Q: What does r²SCAN give for Nb₂VMo₂ (space group R3̄m)?
A: The K_0 is 214 GPa.

Task: estimate the r²SCAN result for SrPdP (space group I41md).
Answer: resistivity–mean free path product along the worst axis 24.5 ×10⁻¹⁶ Ω m²

Task: estimate the r²SCAN result for Ba₅Au₃ (space group P6₃/mcm).
Answer: heat of formation -0.59 eV per atom

Task: estimate the r²SCAN+U shifted to the HSE06 gap result for CrP₄O₁₁ (space group P2₁/c).
Answer: photon energy hν at the 1 per micron onset of direct absorption 4.01 eV, calculated E_onset − E_g 0.03 eV, photon energy hν at the 10 per micron onset of direct absorption 8.65 eV, linear absorption coefficient (direct transitions, 589 nm) 0.00 per μm and ideal PCE at 0.5 μm absorber thickness (direct transitions only) 0.0 %

Task: estimate the r²SCAN result for Y₂CuP₂O (space group C2/m).
Answer: net magnetization 0.00 μB per atom

Q: What does r²SCAN give for Y₃Zn₈ (space group Immm) (remark: metallic, and in good metals electrons carry most of the heat)?
A: The Pugh ratio (K/G) is 2.13, the longitudinal speed of sound is 4.47 km s⁻¹, the transverse sound velocity is 2.40 km s⁻¹, the mean sound velocity v_m is 2.68 km s⁻¹, the Debye temperature θ_D is 300 K and the minimum lattice thermal conductivity is 0.73 W/(m K).

Task: estimate the r²SCAN+U result for CsU₂(PO₄)₃ (space group P2₁/c).
Answer: principal EFG component V_zz at the Cs site 3.36 ×10²¹ V/m², Cs-site field-gradient asymmetry parameter 0.63, magnitude of the Cs quadrupole coupling constant 0.279 MHz and position of the highest-frequency peak in the cesium NQR spectrum 0.057 MHz

Q: What does r²SCAN give for La₂Ti₃O₉ (space group I23)?
A: The ΔE_hull is 103 meV per atom, the atomisation energy per atom is 6.87 eV per atom and the ρ is 5.03 g cm⁻³.

Task: estimate the r²SCAN result for CaY₂Rh₉ (space group R3̄m).
Answer: Ca 3d projected DOS at the Fermi level (states/eV per Ca atom) 0.21, Y 4d projected DOS at the Fermi level (states/eV per Y atom) 0.23 and Rh 4d projected DOS at the Fermi level (states/eV per Rh atom) 1.12

Task: estimate the r²SCAN+rVV10 result for C19H15ClN2O (space group P-1).
Answer: mean atoms-in-molecules (AIM) charge on C 0.11 e, mean atoms-in-molecules (AIM) charge on H 0.07 e, mean atoms-in-molecules (AIM) charge on O -1.16 e, mean atoms-in-molecules (AIM) charge on N -0.80 e and mean atoms-in-molecules (AIM) charge on Cl -0.26 e

Q: What does r²SCAN+rVV10 give for In₂GaAlSe₆ (space group C2/c)?
A: The shortest Al–Se distance is 2.40 angstrom, the shortest Ga–Se distance is 2.40 angstrom and the shortest In–Se distance is 2.69 angstrom.

Task: estimate the r²SCAN result for Mn₂Te₃ (space group P6₃/mcm).
Answer: wavelength at the reflectance minimum 390 nm and reflectivity at the dip 30 %